Calculated properties

Compound & Symmetry & Case & Functional & Remark & Result \\
\hline
IrZn2Ge & - & (0001) film, about 8 Å thick (on the ordered crystal's own axes) & TASK & - & electronic DOS in a window of about ±0.2 eV centered on the Fermi energy 0.194 states/eV per atom \\
Ti3WAl2C2 (titanium tungsten aluminum carbide) & P3m1 & (11-20) facet, thickness t = 4.5 Å & HSE03 & - & electronic DOS in a window of about ±0.2 eV centered on the Fermi energy 0.559 states/eV per atom \\
Hf1 S1 Se3 Ta1 & Pm & 2D slab, 2L & r2SCAN meta-GGA & - & electronic DOS in a window of about ±0.2 eV centered on the Fermi energy 0.350 states/eV per atom \\
intermetallic HfRuPdGa & I-4m2 & (100) facet, thickness t = 8.4 Å & r²SCAN+rVV10 & - & electronic DOS in a window of about ±0.2 eV centered on the Fermi energy 0.519 states/eV per atom \\
Sn & - & (110) film, about 8 Å thick, with Bi for the outermost Sn & DFT (PBEsol) & - & electronic DOS in a window of about ±0.2 eV centered on the Fermi energy 0.467 states/eV per atom \\
intermetallic Pd4Au3Sn & I4/mmm & (100) facet, thickness t = 8.4 Å & HSE06 hybrid DFT & doubtful & electronic DOS in a window of about ±0.2 eV centered on the Fermi energy 0.292 states/eV per atom \\
Ti3Sn2N5 (titanium tin nitride) & C2/m & - & BEEF-vdW & - & electronic DOS in a window of about ±0.2 eV centered on the Fermi energy 0.441 states/eV per atom \\
CaRuCoAs2 (calcium ruthenium cobalt arsenide) & I-4m2 & (100) facet, thickness t = 7.9 Å & DFT-LDA & - & electronic DOS in a window of about ±0.2 eV centered on the Fermi energy 0.680 states/eV per atom \\
intermetallic MnNi3 & R-3m & (0001) facet, thickness t = 4.0 Å & DFT (PBEsol) & - & electronic DOS in a window of about ±0.2 eV centered on the Fermi energy 1.256 states/eV per atom; spin polarisation near the Fermi level -39.41 %; largest atomic spin magnetic moment 3.551 μB \\
Cr2Pd2C (chromium palladium carbide) & R-3m & (10-11) facet, thickness t = 4.8 Å & DFT (PBEsol) & - & electronic DOS in a window of about ±0.2 eV centered on the Fermi energy 0.884 states/eV per atom; spin polarisation near the Fermi level 34.34 %; largest atomic spin magnetic moment 1.810 μB \\
intermetallic Ca4YIn5 & P4/mmm & (110) facet, thickness t = 8.0 Å & DFT (PBEsol) & doubtful & electronic DOS in a window of about ±0.2 eV centered on the Fermi energy 0.770 states/eV per atom \\
Ti2TaRu3 & Cmmm & (010) surface, 13.0 Å film & DFT (PBEsol) & - & electronic DOS in a window of about ±0.2 eV centered on the Fermi energy 0.629 states/eV per atom \\
intermetallic Pd3AuCu & C2/c & (001) facet, thickness t = 8.9 Å & BLYP & - & electronic DOS in a window of about ±0.2 eV centered on the Fermi energy 1.155 states/eV per atom \\
Ta5W4Cu & P4/mmm & (110) surface, 9.1 Å film & DFT (PBEsol) & - & electronic DOS in a window of about ±0.2 eV centered on the Fermi energy 0.879 states/eV per atom \\
intermetallic Cu7Zn2 & P-62m & (10-10) facet, thickness t = 12.0 Å & r2SCAN meta-GGA & - & electronic DOS in a window of about ±0.2 eV centered on the Fermi energy 0.345 states/eV per atom \\
intermetallic CoCu2 & P-6m2 & (11-20) facet, thickness t = 4.9 Å & HSE06 hybrid DFT & - & electronic DOS in a window of about ±0.2 eV centered on the Fermi energy 0.332 states/eV per atom; largest atomic spin magnetic moment 2.096 μB \\
intermetallic Ti5AuIn4 & P4/mmm & (101) facet, thickness t = 11.7 Å & r2SCAN meta-GGA & - & electronic DOS in a window of about ±0.2 eV centered on the Fermi energy 0.913 states/eV per atom \\
Mn2Fe3Al3 & Immm & (010) surface, 7.9 Å film & DFT (PBEsol) & doubtful & electronic DOS in a window of about ±0.2 eV centered on the Fermi energy 0.894 states/eV per atom; spin polarisation near the Fermi level -16.47 %; largest atomic spin magnetic moment 1.948 μB \\
Ca3Mg2Ga4 & C2/m & (010) surface, 9.0 Å film & DFT-LDA & - & electronic DOS in a window of about ±0.2 eV centered on the Fermi energy 0.571 states/eV per atom \\
Mn2Rh3Ge (manganese rhodium germanide) & P-3m1 & (11-20) facet, thickness t = 4.2 Å & r2SCAN meta-GGA & - & electronic DOS in a window of about ±0.2 eV centered on the Fermi energy 0.712 states/eV per atom; spin polarisation near the Fermi level 23.64 %; largest atomic spin magnetic moment 4.211 μB \\
Ca2AlSi (calcium aluminum silicide) & - & (010) slab, ~11 Å thick, indexed on the ordered crystal's axes, outermost Ca replaced by Zr & DFT (PBEsol) & - & electronic DOS in a window of about ±0.2 eV centered on the Fermi energy 1.065 states/eV per atom \\
intermetallic HfZrCu3 & Cmcm & (001) facet, thickness t = 8.4 Å & r2SCAN meta-GGA & - & electronic DOS in a window of about ±0.2 eV centered on the Fermi energy 0.861 states/eV per atom \\
intermetallic Co2Pd2Ni3 & Imm2 & (110) facet, thickness t = 10.4 Å & SOGGA & - & electronic DOS in a window of about ±0.2 eV centered on the Fermi energy 1.272 states/eV per atom; spin polarisation near the Fermi level -78.55 %; largest atomic spin magnetic moment 1.973 μB \\
LaNiRuGe2 & I-4m2 & - & DFT (PBEsol) & - & electronic DOS in a window of about ±0.2 eV centered on the Fermi energy 0.571 states/eV per atom; G_Hill 66.40 GPa; VRH Young's modulus 169.3 GPa; c11 204.5 GPa; c12 93.19 GPa; c13 95.47 GPa \\
Co5Si & P4/mmm & - & mBEEF & - & electronic DOS in a window of about ±0.2 eV centered on the Fermi energy 0.545 states/eV per atom; spin polarisation near the Fermi level -42.22 %; largest atomic spin magnetic moment 1.907 μB \\
MgPt2Si2 (magnesium platinum silicide) & C2/m & - & DFT (PBEsol) & - & electronic DOS in a window of about ±0.2 eV centered on the Fermi energy 0.275 states/eV per atom; G_Hill 57.46 GPa; VRH Young's modulus 152.5 GPa; polycrystalline Poisson's ratio ν (Hill average) 0.327; polycrystalline longitudinal elastic wave velocity v_l 4.836 km/s; polycrystalline transverse sound velocity 2.452 km/s \\
V2S3 (vanadium sulfide) & R-3c & (10-11) facet, thickness t = 9.3 Å & TM & - & electronic DOS in a window of about ±0.2 eV centered on the Fermi energy 0.756 states/eV per atom \\
intermetallic Pd2Au2AgCu2 & C2/m & (001) facet, thickness t = 17.7 Å & HSE06 hybrid DFT & - & electronic DOS in a window of about ±0.2 eV centered on the Fermi energy 0.220 states/eV per atom \\
Hf2Au3 & - & (110) film, about 7 Å thick, with Hg for the outermost Au & DFT (PBEsol) & - & electronic DOS in a window of about ±0.2 eV centered on the Fermi energy 1.133 states/eV per atom \\
SmCo2Ge2 (samarium cobalt germanide) & I4/mmm & (101) facet, thickness t = 3.7 Å & DFT (PBEsol) & - & electronic DOS in a window of about ±0.2 eV centered on the Fermi energy 2.716 states/eV per atom; spin polarisation near the Fermi level 57.55 %; largest atomic spin magnetic moment 5.580 μB \\
Cr3N2 & R-3c & - & OFR2 & - & electronic DOS in a window of about ±0.2 eV centered on the Fermi energy 0.981 states/eV per atom \\
Cr2GaC (chromium gallium carbide) & R-3m & (11-20) facet, thickness t = 4.3 Å & HSE12 & - & electronic DOS in a window of about ±0.2 eV centered on the Fermi energy 0.192 states/eV per atom; spin polarisation near the Fermi level 38.14 %; largest atomic spin magnetic moment 2.732 μB \\